Computed values

Task: estimate the PBE result for a neutral Ge-on-Se antisite defect (GeSe) (site 1 of 3) in hexagonal CuGeLa3Se7 (space group P63) (24-atom cell).
Answer: mean outward shift of the defect site's first shell of neighbours -0.022 Å and largest shift of a host atom 0.118 Å

Task: estimate the PBEsol result for a neutral Co-on-Al antisite defect (CoAl) (8-fold site) in tetragonal Al4Co3Ru (space group P4/mmm) (32-atom cell).
Answer: mean outward shift of the defect site's first shell of neighbours -0.019 Å and largest shift of a host atom 0.039 Å

Q: What does r2SCAN give for a neutral Ta-on-Nb antisite in K2TaNbO6 (space group Fm-3m) (40-atom cell)?
A: The mean outward shift of the defect site's first shell of neighbours is 0.000 Å and the largest shift of a host atom is 0.004 Å.

Task: estimate the r2SCAN result for a neutral Ti-site vacancy (VTi) (site 3 of 3) in orthorhombic C2NbTi3 (space group Imm2) (24-atom cell).
Answer: mean outward shift of the defect site's first shell of neighbours 0.056 Å and largest shift of a host atom 0.084 Å

Task: estimate the PBE result for a neutral Zn-site vacancy (VZn) (site 1 of 4) in monoclinic CdMgO6Zn4 (space group Cm) (36-atom cell).
Answer: mean outward shift of the defect site's first shell of neighbours 0.328 Å and largest shift of a host atom 0.401 Å

Task: estimate the PBE result for a neutral W-site vacancy (VW) in orthorhombic HfO5W (space group Pmma) (28-atom cell).
Answer: mean outward shift of the defect site's first shell of neighbours 0.145 Å and largest shift of a host atom 0.360 Å

Task: estimate the PBEsol result for a neutral Mo-site vacancy (VMo) in Cr3Si-type trimolybdenum silicide (32-atom cell).
Answer: mean outward shift of the defect site's first shell of neighbours -0.040 Å and largest shift of a host atom 0.142 Å

Q: What does PBEsol give for a neutral Co-site vacancy (VCo) in tetragonal CoFe7 (space group I4/mmm) (under -2.4% of biaxial strain in the (001) plane, 32-atom cell)?
A: The mean outward shift of the defect site's first shell of neighbours is -0.068 Å and the largest shift of a host atom is 0.068 Å.

Q: What does PBEsol give for a neutral Al-site vacancy (VAl) in D0c AlPt3 (32-atom cell)?
A: The mean outward shift of the defect site's first shell of neighbours is -0.017 Å and the largest shift of a host atom is 0.238 Å.

Task: estimate the PBEsol result for a neutral Si-site vacancy (VSi) (site 5 of 7) in monoclinic GeSi7Sn4 (space group Pm) (24-atom cell).
Answer: mean outward shift of the defect site's first shell of neighbours -0.375 Å and largest shift of a host atom 0.524 Å

Q: What does PBEsol give for a neutral H-site vacancy (VH) (next to 1 F) in hexagonal FH4P (space group P63mc) (36-atom cell)?
A: The mean outward shift of the defect site's first shell of neighbours is 1.905 Å and the largest shift of a host atom is 1.944 Å.

Task: estimate the PBEsol result for a neutral Al-site vacancy (VAl) (site 4 of 5) in trigonal Al10MnTa (space group P312) (36-atom cell).
Answer: mean outward shift of the defect site's first shell of neighbours -0.014 Å and largest shift of a host atom 0.183 Å

Task: estimate the PBEsol result for a neutral As-site vacancy (VAs) (next to 4 Ga) in orthorhombic AlAs4Ga3 (space group Pmm2) (32-atom cell).
Answer: mean outward shift of the defect site's first shell of neighbours -0.254 Å and largest shift of a host atom 0.283 Å

Task: estimate the PBEsol result for a neutral La-site vacancy (VLa) in tetragonal CuLaO4Y (space group I4mm) (35-atom cell).
Answer: mean outward shift of the defect site's first shell of neighbours 0.103 Å and largest shift of a host atom 0.174 Å

Task: estimate the PBE result for a neutral In-on-Ga antisite (site 2 of 3) in In3Ga3Al2N8 (space group P3m1) (48-atom cell).
Answer: mean outward shift of the defect site's first shell of neighbours 0.158 Å and largest shift of a host atom 0.167 Å

Q: What does PBEsol give for a neutral Ga-site vacancy (VGa) (next to 4 P) in rhombohedral AsGa2In2P3 (space group R3m) (32-atom cell)?
A: The mean outward shift of the defect site's first shell of neighbours is -0.178 Å and the largest shift of a host atom is 0.521 Å.

Task: estimate the PBE result for a neutral Co-site vacancy (VCo) in rhombohedral CoFe (space group R-3m) (32-atom cell).
Answer: mean outward shift of the defect site's first shell of neighbours -0.036 Å and largest shift of a host atom 0.059 Å

Task: estimate the rVV10 result for a neutral Te-on-Mo antisite in WMoTe4 (space group P-6m2) (24-atom cell).
Answer: mean outward shift of the defect site's first shell of neighbours 0.300 Å and largest shift of a host atom 0.685 Å

Task: estimate the PBEsol result for a neutral Ge-site vacancy (VGe) (site 2 of 4) in monoclinic Ge4Si (space group C2/m) (30-atom cell).
Answer: mean outward shift of the defect site's first shell of neighbours -0.582 Å and largest shift of a host atom 2.022 Å

Q: What does PBEsol give for a neutral Ge-site vacancy (VGe) (site 2 of 2) in orthorhombic Ge3Pt4SiTi4 (space group Amm2) (24-atom cell)?
A: The mean outward shift of the defect site's first shell of neighbours is 0.030 Å and the largest shift of a host atom is 0.043 Å.

Q: What does PBE+D3(BJ) give for a neutral S-site vacancy (VS) (site 4 of 7) in trigonal NbS7SeW3 (space group P3m1) (36-atom cell)?
A: The mean outward shift of the defect site's first shell of neighbours is 0.108 Å and the largest shift of a host atom is 0.186 Å.

Q: What does PBE give for a neutral Ga-on-Al antisite defect (GaAl) (site 2 of 2) in orthorhombic Al3As2Ga2P3 (space group Imm2) (30-atom cell)?
A: The mean outward shift of the defect site's first shell of neighbours is 0.007 Å and the largest shift of a host atom is 0.010 Å.

Task: estimate the PBEsol result for a neutral Na-site vacancy (VNa) in monoclinic caustic soda (24-atom cell).
Answer: mean outward shift of the defect site's first shell of neighbours -0.148 Å and largest shift of a host atom 0.997 Å

Task: estimate the PBE result for a neutral Mg vacancy in MgCr2O4 (space group I41/amd) (28-atom cell).
Answer: mean outward shift of the defect site's first shell of neighbours 0.100 Å and largest shift of a host atom 0.101 Å

Task: estimate the PBE result for a neutral C vacancy in TiMoC (space group P3m1) (27-atom cell).
Answer: mean outward shift of the defect site's first shell of neighbours 0.055 Å and largest shift of a host atom 0.120 Å

Q: What does PBE+D3(BJ) give for a neutral Cl vacancy in NbS2Cl2 (space group C2/m) (30-atom cell)?
A: The mean outward shift of the defect site's first shell of neighbours is 0.125 Å and the largest shift of a host atom is 0.177 Å.

Task: estimate the PBEsol result for a neutral Ta-site vacancy (VTa) (site 2 of 2) in orthorhombic Al18Ta4TiW (space group Cmmm) (48-atom cell).
Answer: mean outward shift of the defect site's first shell of neighbours -0.034 Å and largest shift of a host atom 0.148 Å

Task: estimate the PBE result for a neutral La-site vacancy (VLa) in hexagonal CaLaSn (space group P63/mmc) (36-atom cell).
Answer: mean outward shift of the defect site's first shell of neighbours -0.067 Å and largest shift of a host atom 0.530 Å

Q: What does PBEsol give for a neutral B-site vacancy (VB) (site 2 of 4) in monoclinic AlB4InN6 (space group Cm) (36-atom cell)?
A: The mean outward shift of the defect site's first shell of neighbours is 0.267 Å and the largest shift of a host atom is 0.639 Å.

Q: What does PBEsol give for a neutral Na vacancy in Na2MgZnAs2 (space group P-4m2) (under -2% of biaxial strain in the (001) plane, 24-atom cell)?
A: The mean outward shift of the defect site's first shell of neighbours is -0.049 Å and the largest shift of a host atom is 0.123 Å.

Q: What does r2SCAN give for a neutral Y-on-Sc antisite defect (YSc) (site 1 of 3) in monoclinic AlN5Sc3Y (space group Cm) (30-atom cell)?
A: The mean outward shift of the defect site's first shell of neighbours is 0.069 Å and the largest shift of a host atom is 0.098 Å.

Task: estimate the PBE result for a neutral Nb-on-Ta antisite defect (NbTa) in orthorhombic NbO5Ta (space group Pmc21) (28-atom cell).
Answer: mean outward shift of the defect site's first shell of neighbours -0.002 Å and largest shift of a host atom 0.020 Å